DFT results

r2SCAN gives Sc2Hf3Ge4 (Pnma) a shear modulus of 63 GPa and a Young's modulus of 159 GPa.